Calculated properties

| compound | space group | case | method | remark | result | experiment |
|---|---|---|---|---|---|---|
| Cr1 Cs1 S2 | Immm | spins alternating (100) planes | PBEsol | - | average volume per atom 27.7 Å3/atom | - |
| Mg1 Re1 S4 | Cmmm | - | r2SCAN | - | calculated energy band gap 0.00 eV | - |
| KLuO2 | P63/mmc | at 10 GPa | HSE06 | - | calculated energy band gap 5.69 eV | - |
| LaCuAg3Si2 | Amm2 | +1.5% biaxial strain in the (001) plane | r2SCAN | doubtful | energy relative to the unstrained structure 2.819 meV atom⁻¹ | - |
| nevskite (BiSe) | P-3m1 | +0.75% uniaxial strain along [1-100] | r2SCAN+D3(BJ) | - | a 4.234 Å; lattice constant c 23.32 Å; mass per unit volume 7.965 g cm⁻³; mean nearest-neighbour distance 2.921 Å; distance from selenium to the closest atom in its first coordination shell 2.857 Å; longest center-to-vertex distance in the Se coordination polyhedron 3.098 Å | unstrained BiSe (P-3m1): a = 5.99 Å (298 K); unstrained BiSe (nevskite, P-3m1): density = 8.31 g/cm³ |
| Ta2FeSi2 | P4/mbm | - | mBEEF | - | average volume per atom 13.8 Å3/atom | - |
| C5H8F4N2O | C2/c | at 2 GPa | r2SCAN+D3(BJ) | - | softest optical mode frequency at q = 0 (negative if unstable) 16.30 cm^-1 | - |
| Cd2 Zr1 | I4_1/amd | - | PBEsol | - | average volume per atom 20.6 Å3/atom | - |
| Rh2 Se4 Zn1 | C2/m | - | SevenNet-l3i5 (machine-learned potential) | - | average volume per atom 20.0 Å3/atom | - |
| Cr2Pt3Cu | P4/mmm | - | PET-OMat-S (machine-learned potential) | - | softest optical mode frequency at q = 0 (negative if unstable) 66.38 cm^-1 | - |
| Ge1 Se6 Sn2 | R-3 | - | optPBE-vdW | doubtful: the gap is so narrow that the bands may be inverted | mh* (harmonic average over directions) 0.417 mₑ | - |
| Bi1 Ga4 Nb4 Sb3 | I4mm | on the lattice of Nb4Si4BiSb3 | r2SCAN | - | mean nearest-neighbour distance 2.725 Å; avg. NN distance at the Ga site (8 neighbors) 2.687 Å | - |